DFT results

Within PET-MAD-S 1.6 (machine-learned potential), K1 Rh1 S1 Se1 in R3m is found to have a bulk modulus B of 62 GPa. Cu1 O1 Sc1 Te1 in P4/nmm was studied in PBEsol, where its bulk modulus B equals 91 GPa.